Relaxed structures from a DFT study of N on C's site at the C core of the 90° Shockley partial in SiC (F-43m)

They can include metastable forms and reference structures, such as a clean host or a free molecule. Learned potentials proposed many of the starting structures, and made any amorphous part.

The defect in the dipole's cell (C287NSi288, charge -1), relaxed in r2SCAN:
576
Lattice="15.0888 -15.1411 0.0158 16.9147 15.1411 -0.0209 0 0 12.3218" pbc="T T T"
Si 17.458 -12.283 0.013
C 12.053 -10.414 0.012
Si 13.836 -9.774 0.01
C 8.442 -7.883 0.018
C 13.82 -7.884 0.007
Si 15.605 -7.251 0.006
C 15.642 -5.366 0.005
C 20.922 -5.378 0.006
Si 22.691 -4.791 0.02
Si 6.603 -4.696 0.012
Si 17.426 -4.732 0.003
C 22.745 -2.894 0.022
C 27.845 -2.92 0.009
C 6.526 -2.803 0.007
C 12.196 -2.826 0
C 17.536 -2.845 0.001
Si 2.876 -2.196 0.013
Si 14.035 -2.2 0.002
C 2.613 -0.309 0.034
C 14.299 -0.315 0.003
Si 0.81 0.322 0.007
Si 6.053 0.361 0.017
C 16.284 2.212 -0.002
C 27.268 2.162 0.008
Si 18.082 2.842 -0.005
Si 29.049 2.838 -0.003
Si 12.83 2.894 0
C 18.158 4.736 0.001
C 23.552 4.677 0.03
C 12.869 4.764 0.006
Si 25.35 5.335 0.007
Si 14.634 5.373 0.003
Si 19.951 5.355 0.005
C 9.338 7.243 -0.002
C 14.637 7.255 0.007
C 19.969 7.255 0.003
Si 11.103 7.848 0.02
Si 16.403 7.885 0.001
Si 21.758 7.888 0.008
C 11.079 9.718 0.05
C 16.363 9.775 -0.003
C 21.733 9.79 -0.003
Si 12.829 10.347 0.007
Si 18.13 10.407 -0.006
C 18.029 12.299 -0.013
Si 14.472 12.904 -0.015
Si 10.92 0.494 0.138
Si 23.532 2.757 0.066
Si 24.501 -2.354 0.17
N 25.015 -0.51 0.596
Si 8.82 0.501 1.165
C 26.583 -0.502 1.304
C 9.41 -2.735 1.45
C 13.05 -12.935 1.549
C 14.736 -10.407 1.55
C 20.029 -10.367 1.531
Si 16.504 -9.768 1.548
C 11.128 -7.888 1.548
C 16.488 -7.886 1.546
C 21.773 -7.88 1.538
Si 12.928 -7.251 1.549
Si 18.257 -7.248 1.544
C 12.965 -5.355 1.548
C 18.288 -5.369 1.543
C 7.55 -5.299 1.549
Si 20.058 -4.751 1.547
Si 9.369 -4.662 1.51
Si 14.77 -4.728 1.545
C 20.147 -2.868 1.538
C 14.879 -2.839 1.547
Si 11.342 -2.153 1.525
Si 16.693 -2.204 1.54
C 22.202 -0.386 1.475
C 16.943 -0.318 1.526
Si 18.761 0.314 1.496
Si 30.172 0.316 1.514
C 3.259 2.229 1.534
C 13.653 2.22 1.541
C 18.966 2.202 1.528
C 8.451 2.317 1.466
Si 15.432 2.847 1.54
Si 20.791 2.807 1.533
Si 4.983 2.905 1.517
Si 10.204 2.943 1.525
C 15.499 4.738 1.543
C 20.85 4.711 1.543
C 26.244 4.665 1.541
C 10.221 4.795 1.538
Si 6.696 5.402 1.508
Si 11.992 5.378 1.545
Si 17.279 5.366 1.541
C 17.293 7.26 1.542
C 22.669 7.251 1.55
Si 13.75 7.868 1.548
Si 19.074 7.89 1.542
C 19.041 9.788 1.537
Si 15.464 10.391 1.538
Si 20.823 10.429 1.536
C 15.368 12.28 1.527
Si 17.11 12.929 1.526
C 16.882 14.821 1.521
Si 14.815 -12.292 1.552
Si 11.131 -9.799 1.553
Si 23.543 -7.295 1.551
Si 7.545 -7.231 1.56
C 23.538 -5.442 1.559
Si 25.284 -4.838 1.624
C 3.824 -2.813 1.557
Si 21.914 -2.275 1.558
Si 26.966 -2.345 1.552
Si 5.612 -2.145 1.57
C 5.335 -0.257 1.614
C 11.762 -0.299 1.59
Si 3.481 0.343 1.565
Si 13.509 0.326 1.56
C 24.395 2.081 1.646
Si 26.275 2.738 1.554
Si 22.654 5.329 1.568
C 11.988 7.245 1.557
C 13.713 9.749 1.55
C 25.252 -2.973 1.709
Si 23.922 0.237 1.87
C 9.096 -0.278 2.894
Si 8.605 -2.107 3.022
C 29.27 -0.337 3.009
Si 21.345 0.271 3.013
Si 27.402 0.28 2.995
Si 7.58 2.946 3.014
C 7.579 4.802 3.042
C 15.713 -12.927 3.091
Si 17.465 -12.285 3.094
C 12.048 -10.422 3.091
C 17.393 -10.403 3.088
Si 13.833 -9.778 3.089
Si 19.148 -9.758 3.082
C 8.442 -7.885 3.097
C 13.821 -7.889 3.087
C 19.128 -7.887 3.083
Si 15.604 -7.254 3.086
Si 20.89 -7.272 3.08
Si 10.237 -7.228 3.086
C 15.643 -5.368 3.084
C 20.899 -5.415 3.085
C 10.257 -5.305 3.072
Si 22.661 -4.847 3.095
Si 12.081 -4.705 3.087
Si 17.426 -4.732 3.082
Si 6.655 -4.638 3.095
C 22.674 -3.02 3.09
C 27.842 -2.9 3.102
C 12.166 -2.808 3.096
C 17.535 -2.849 3.079
C 6.645 -2.67 3.093
Si 2.868 -2.199 3.09
Si 14.028 -2.192 3.09
Si 19.319 -2.222 3.077
C 2.621 -0.307 3.088
C 14.305 -0.311 3.111
C 19.559 -0.334 3.05
Si 0.822 0.324 3.072
Si 10.874 0.346 3.091
Si 16.11 0.32 3.085
C 11.018 2.239 3.06
C 16.291 2.212 3.078
C 21.665 2.156 3.092
C 27.241 2.165 3.068
C 5.822 2.351 3.069
Si 18.089 2.841 3.073
Si 29.035 2.826 3.064
Si 12.796 2.851 3.076
C 12.849 4.736 3.084
C 18.164 4.737 3.079
C 23.552 4.674 3.124
Si 25.351 5.331 3.088
Si 9.343 5.397 3.074
Si 14.623 5.36 3.083
Si 19.959 5.358 3.083
C 14.63 7.245 3.086
C 9.336 7.254 3.083
C 19.979 7.265 3.081
Si 11.105 7.847 3.102
Si 16.399 7.88 3.082
Si 21.772 7.903 3.085
C 11.085 9.707 3.128
C 16.36 9.771 3.079
C 21.763 9.828 3.076
Si 12.825 10.355 3.095
Si 18.126 10.405 3.075
C 18.024 12.296 3.066
Si 14.464 12.914 3.057
Si 6.016 0.5 3.216
Si 23.53 2.753 3.186
Si 24.349 -2.353 3.279
C 23.866 -0.517 3.718
Si 8.11 0.508 4.25
C 22.317 -0.502 4.395
C 8.439 2.32 4.549
C 13.035 -12.939 4.625
Si 14.808 -12.298 4.63
C 14.732 -10.411 4.63
C 20.028 -10.364 4.631
Si 11.148 -9.777 4.633
Si 16.502 -9.771 4.628
C 11.138 -7.875 4.625
C 16.485 -7.888 4.626
C 21.775 -7.88 4.621
Si 18.254 -7.252 4.623
Si 23.543 -7.285 4.639
Si 7.545 -7.231 4.638
Si 12.933 -7.247 4.625
C 12.97 -5.355 4.622
C 18.283 -5.375 4.624
C 23.54 -5.428 4.646
C 7.55 -5.302 4.634
Si 20.053 -4.763 4.623
Si 9.367 -4.664 4.623
Si 14.773 -4.729 4.625
C 20.133 -2.89 4.62
C 3.806 -2.832 4.625
C 14.887 -2.844 4.623
C 9.403 -2.736 4.62
Si 21.899 -2.327 4.613
Si 26.957 -2.274 4.638
Si 16.697 -2.203 4.619
Si 5.577 -2.146 4.63
C 26.734 -0.382 4.559
C 16.948 -0.319 4.619
Si 3.418 0.335 4.648
Si 13.445 0.338 4.645
Si 18.746 0.316 4.601
Si 30.151 0.312 4.577
C 3.252 2.228 4.623
C 13.642 2.222 4.62
C 18.956 2.206 4.615
Si 15.429 2.844 4.617
Si 20.775 2.821 4.619
Si 26.333 2.813 4.644
Si 4.979 2.91 4.621
Si 10.198 2.898 4.598
C 15.498 4.736 4.622
C 20.845 4.72 4.626
C 26.278 4.711 4.624
C 10.216 4.767 4.609
Si 22.648 5.338 4.647
Si 6.697 5.4 4.594
Si 11.986 5.368 4.626
Si 17.279 5.363 4.619
C 11.985 7.239 4.638
C 17.291 7.257 4.621
C 22.667 7.256 4.63
Si 13.748 7.864 4.627
Si 19.072 7.885 4.621
C 13.714 9.743 4.628
C 19.037 9.781 4.615
Si 15.462 10.394 4.617
Si 20.817 10.42 4.615
C 15.365 12.287 4.604
Si 17.109 12.931 4.603
C 16.884 14.824 4.585
Si 25.295 -4.829 4.688
C 25.276 -2.975 4.744
Si 11.3 -2.155 4.652
C 5.162 -0.283 4.683
C 11.581 -0.27 4.694
C 24.555 2.138 4.742
Si 24.989 0.263 4.958
C 7.825 -0.284 5.962
Si 21.511 0.263 6.05
Si 8.325 -2.139 6.095
C 19.642 -0.337 6.1
C 29.358 -0.34 6.131
Si 16.1 0.322 6.15
Si 27.567 0.267 6.091
C 21.692 2.16 6.137
C 5.873 2.256 6.145
Si 7.59 2.932 6.103
C 7.578 4.789 6.128
Si 9.345 5.385 6.148
C 18.027 12.299 6.148
Si 14.469 12.907 6.147
C 15.706 -12.928 6.173
Si 17.457 -12.284 6.174
C 12.052 -10.415 6.173
C 17.392 -10.398 6.169
Si 13.835 -9.775 6.172
Si 19.145 -9.741 6.163
C 8.442 -7.882 6.179
C 13.82 -7.885 6.168
C 19.133 -7.87 6.164
Si 15.605 -7.252 6.167
Si 20.901 -7.253 6.162
Si 10.24 -7.239 6.165
C 15.642 -5.366 6.166
C 20.922 -5.38 6.167
C 10.271 -5.33 6.152
Si 22.691 -4.786 6.184
Si 6.603 -4.696 6.173
Si 12.092 -4.714 6.163
Si 17.426 -4.732 6.164
C 22.749 -2.899 6.186
C 27.842 -2.918 6.171
C 6.526 -2.804 6.168
C 12.197 -2.826 6.161
C 17.537 -2.845 6.161
Si 2.874 -2.197 6.173
Si 14.035 -2.2 6.162
Si 19.33 -2.218 6.151
C 2.612 -0.309 6.194
C 14.3 -0.315 6.163
Si 0.808 0.322 6.168
Si 6.052 0.36 6.178
C 16.285 2.212 6.158
C 27.264 2.158 6.17
C 11.074 2.343 6.154
Si 18.084 2.842 6.154
Si 23.536 2.76 6.226
Si 29.041 2.834 6.158
Si 12.83 2.895 6.161
C 18.159 4.735 6.161
C 23.551 4.682 6.19
C 12.868 4.765 6.166
Si 25.35 5.336 6.168
Si 14.633 5.374 6.164
Si 19.952 5.354 6.165
C 9.338 7.242 6.159
C 14.636 7.256 6.167
C 19.969 7.254 6.163
Si 11.102 7.849 6.181
Si 16.402 7.885 6.162
Si 21.759 7.886 6.168
C 11.079 9.715 6.211
C 16.362 9.776 6.158
C 21.733 9.789 6.158
Si 12.825 10.352 6.169
Si 18.129 10.408 6.155
Si 24.514 -2.325 6.336
Si 10.92 0.494 6.299
C 25.054 -0.501 6.767
Si 8.82 0.501 7.326
C 26.587 -0.495 7.483
C 9.41 -2.735 7.611
C 8.451 2.317 7.627
C 13.048 -12.936 7.711
Si 14.813 -12.293 7.713
C 14.735 -10.407 7.711
C 20.029 -10.367 7.692
Si 11.129 -9.8 7.714
Si 16.504 -9.769 7.709
C 11.128 -7.888 7.709
C 16.487 -7.886 7.707
C 21.773 -7.882 7.699
Si 12.928 -7.251 7.71
Si 23.542 -7.295 7.711
Si 7.545 -7.23 7.721
Si 18.256 -7.248 7.704
C 12.965 -5.355 7.709
C 18.287 -5.369 7.704
C 23.538 -5.445 7.721
C 7.55 -5.298 7.71
Si 20.058 -4.751 7.706
Si 9.369 -4.662 7.671
Si 14.77 -4.728 7.706
C 20.145 -2.868 7.7
C 3.824 -2.813 7.717
C 14.879 -2.839 7.708
Si 21.913 -2.271 7.713
Si 26.961 -2.331 7.718
Si 11.342 -2.153 7.686
Si 16.693 -2.204 7.7
Si 5.612 -2.145 7.73
C 22.173 -0.381 7.653
C 16.942 -0.318 7.685
Si 3.48 0.343 7.726
Si 13.51 0.326 7.72
Si 18.76 0.313 7.656
Si 30.17 0.313 7.677
C 3.259 2.228 7.695
C 13.653 2.22 7.702
C 18.965 2.202 7.689
Si 26.264 2.734 7.716
Si 15.432 2.847 7.701
Si 20.791 2.807 7.693
Si 4.982 2.904 7.678
Si 10.204 2.943 7.686
C 15.5 4.738 7.703
C 20.85 4.711 7.704
C 26.243 4.666 7.702
C 10.221 4.795 7.699
Si 22.654 5.33 7.729
Si 6.696 5.402 7.668
Si 11.992 5.378 7.706
Si 17.279 5.366 7.702
C 11.988 7.245 7.719
C 17.293 7.26 7.702
C 22.669 7.252 7.712
Si 13.749 7.87 7.71
Si 19.074 7.89 7.702
C 13.712 9.75 7.712
C 19.041 9.788 7.698
Si 15.463 10.393 7.7
Si 20.823 10.429 7.697
C 15.367 12.281 7.688
Si 17.109 12.929 7.687
C 16.882 14.821 7.684
Si 25.285 -4.84 7.787
C 5.334 -0.257 7.775
C 11.763 -0.299 7.751
C 24.381 2.108 7.821
C 25.259 -2.994 7.88
Si 23.913 0.238 8.02
C 9.097 -0.278 9.055
Si 27.396 0.268 9.126
C 17.393 -10.403 9.249
Si 13.833 -9.779 9.25
Si 19.147 -9.759 9.242
C 13.82 -7.889 9.248
C 19.128 -7.888 9.244
Si 15.604 -7.254 9.246
Si 20.89 -7.273 9.241
Si 10.237 -7.228 9.246
C 15.642 -5.368 9.245
C 20.898 -5.415 9.246
C 10.257 -5.305 9.233
Si 12.081 -4.705 9.248
Si 17.425 -4.732 9.243
C 17.532 -2.849 9.24
Si 19.315 -2.221 9.237
Si 8.605 -2.107 9.183
C 19.546 -0.334 9.216
C 29.269 -0.337 9.179
Si 0.821 0.324 9.235
Si 16.109 0.32 9.246
Si 21.329 0.273 9.176
C 11.019 2.238 9.221
C 16.291 2.211 9.239
C 27.239 2.163 9.231
C 5.822 2.351 9.23
Si 18.089 2.841 9.233
Si 29.031 2.823 9.224
Si 7.58 2.946 9.175
Si 12.796 2.851 9.237
C 12.85 4.736 9.245
C 18.164 4.736 9.239
C 7.579 4.802 9.203
Si 25.35 5.331 9.248
Si 9.343 5.397 9.235
Si 14.623 5.36 9.243
Si 19.958 5.358 9.244
C 14.631 7.245 9.247
C 9.337 7.253 9.244
C 19.979 7.265 9.242
Si 16.399 7.88 9.242
Si 21.772 7.904 9.247
C 16.36 9.771 9.239
C 21.763 9.828 9.238
Si 18.126 10.405 9.236
C 18.024 12.296 9.228
Si 14.464 12.915 9.22
C 15.712 -12.927 9.252
Si 17.464 -12.285 9.255
C 12.048 -10.423 9.252
C 8.442 -7.885 9.259
Si 22.66 -4.847 9.252
Si 6.655 -4.638 9.256
C 22.669 -3.02 9.251
C 27.844 -2.902 9.267
C 12.165 -2.808 9.257
C 6.645 -2.67 9.254
Si 2.868 -2.199 9.251
Si 14.028 -2.192 9.251
C 2.62 -0.307 9.25
C 14.305 -0.311 9.272
Si 10.874 0.346 9.252
C 21.658 2.158 9.257
Si 23.519 2.76 9.344
C 23.549 4.679 9.293
Si 11.105 7.846 9.266
C 11.087 9.705 9.295
Si 12.826 10.355 9.257
Si 24.345 -2.352 9.425
Si 6.016 0.5 9.377
C 23.833 -0.526 9.902
Si 8.111 0.508 10.411
C 22.298 -0.501 10.563
C 26.717 -0.38 10.724
Si 30.15 0.311 10.735
C 8.439 2.32 10.71
C 16.883 14.823 10.749
C 13.035 -12.939 10.787
Si 14.809 -12.298 10.791
C 14.732 -10.411 10.791
C 20.028 -10.363 10.792
Si 11.148 -9.777 10.792
Si 16.502 -9.772 10.789
C 11.137 -7.876 10.786
C 16.485 -7.888 10.787
C 21.775 -7.879 10.782
Si 18.253 -7.252 10.784
Si 23.544 -7.285 10.798
Si 7.545 -7.231 10.8
Si 12.933 -7.247 10.786
C 12.969 -5.355 10.783
C 18.282 -5.376 10.785
C 23.541 -5.425 10.806
C 7.55 -5.302 10.795
Si 20.051 -4.764 10.782
Si 25.295 -4.829 10.85
Si 9.367 -4.665 10.784
Si 14.772 -4.729 10.786
C 20.128 -2.891 10.781
C 3.807 -2.831 10.786
C 14.886 -2.844 10.785
C 9.403 -2.737 10.781
Si 21.889 -2.327 10.767
Si 26.963 -2.277 10.796
Si 11.3 -2.155 10.813
Si 16.695 -2.204 10.781
Si 5.578 -2.146 10.79
C 5.162 -0.283 10.844
C 16.944 -0.319 10.783
Si 3.419 0.335 10.809
Si 13.445 0.337 10.806
Si 18.74 0.316 10.765
C 3.253 2.229 10.784
C 13.642 2.222 10.782
C 18.953 2.207 10.778
Si 15.429 2.843 10.778
Si 20.771 2.823 10.782
Si 26.342 2.816 10.802
Si 4.979 2.91 10.781
Si 10.198 2.898 10.759
C 15.498 4.735 10.782
C 20.843 4.722 10.789
C 26.276 4.71 10.785
C 10.216 4.767 10.77
Si 22.646 5.34 10.811
Si 6.698 5.4 10.755
Si 11.987 5.367 10.787
Si 17.279 5.363 10.78
C 11.987 7.237 10.8
C 17.291 7.257 10.782
C 22.666 7.258 10.793
Si 13.749 7.862 10.789
Si 19.072 7.885 10.782
C 13.716 9.741 10.79
C 19.038 9.781 10.776
Si 15.464 10.393 10.778
Si 20.818 10.421 10.776
C 15.367 12.286 10.766
Si 17.11 12.93 10.765
C 25.273 -2.958 10.911
C 11.581 -0.27 10.855
C 24.559 2.128 10.916
Si 24.987 0.27 11.065
C 7.826 -0.284 12.122
Si 21.504 0.262 12.206
Si 27.569 0.281 12.236
C 15.707 -12.927 12.334
C 17.393 -10.398 12.33
Si 19.146 -9.741 12.324
C 19.134 -7.869 12.324
Si 20.901 -7.253 12.323
Si 10.24 -7.239 12.326
C 10.271 -5.33 12.313
Si 12.092 -4.714 12.324
Si 19.328 -2.218 12.313
Si 8.325 -2.139 12.256
C 19.641 -0.337 12.264
C 29.349 -0.341 12.294
Si 16.098 0.323 12.313
C 21.691 2.158 12.298
C 5.874 2.256 12.306
C 11.074 2.343 12.315
Si 7.59 2.932 12.263
C 7.578 4.79 12.289
Si 9.345 5.385 12.309
